{"compound": "reaction Rh(MeCp)(chd)* + O* → Rh(chd)* + cyclo[C(CH3)(O)CHCHCHCH]* on Rh(211) precovered with 7.9 O per nm²", "system": "1.78 nm² cell, chd: 1,3-cyclohexadiene", "method": "r2SCAN+rVV10//rev-vdW-DF2", "remark": "the same calculation in rev-vdW-DF2 missed its lab check on clean surfaces' barriers; the layer rearranges into a higher form than its reference, and a lower one may exist; an adsorbate's ring lies on the surface, and has nearly left its metal; the barrier may be too high, as the path starts above the reactants' lowest state; the barrier may be too low, as DFT didn't follow the whole path; DFT didn't follow the whole path; the slab's lower magnetic state isn't used", "activation barrier from the separately adsorbed reactants [eV]": 2.06}
{"compound": "reaction Ir(EtCp)(chd)* + O* → Ir(chd)* + cyclo[C(CH2CH3)(O)CHCHCHCH]* on Ir(211) precovered with 7.7 O per nm²", "system": "1.82 nm² cell, chd: 1,3-cyclohexadiene", "method": "rev-vdW-DF2", "remark": "this method missed its lab check on clean surfaces' barriers; an adsorbate's ring lies on the surface, and has nearly left its metal; the path may rise further; only an estimate, as no saddle converged", "activation barrier from the separately adsorbed reactants [eV]": 2.62}
{"compound": "Ni(tmeda)Cl2* + AlH(CH3)2* → Ni(tmeda)Cl* + AlH(CH3)2Cl* over Al-terminated Ni2Al3(10-11)", "system": "tmeda: tetramethylethylenediamine", "method": "r2SCAN+rVV10//rev-vdW-DF2", "remark": "the same calculation in rev-vdW-DF2 missed its lab check; a lower path, on which other bonds change too, may exist; a much lower path may exist", "activation barrier from the separately adsorbed reactants [eV]": 1.24}